CsRbGeCl4 in No. 107; LDA; ΔEf: -1.72 eV per atom
NbCu3 in No. 139; PBEsol; ΔEf: 0.08 eV per atom